First-principles data

1. AsCuO4Tl in C2/c, No. 15: r2SCAN+U Neel temperature 21 K, mean field temperature 113 K, Curie Weiss temperature -108 K, magnon bandwidth 59 meV, fastest magnon speed 31 km/s